Compound; Space group; Functional; Elastic stiffness constant C44 [GPa]; Poisson's ratio from the Hill-averaged bulk and shear moduli; Longitudinal sound speed in the polycrystalline material [km s⁻¹]; Transverse acoustic velocity vT in polycrystalline form [km s⁻¹]; Debye temperature from elastic wave velocities [K]
ordered Cd0.25Hg0.75Te; I-42m; r2SCAN; 19.92; 0.346; 2.856; 1.385; 141.0